With BEEF-vdW, we obtain for Co at the Cu position in rhombohedral Sn₄Cu₂Ni in R3̄m (1 in every 8 substituted) an average DOS within approximately ±0.4 eV of the Fermi level of 0.429 states/eV per atom.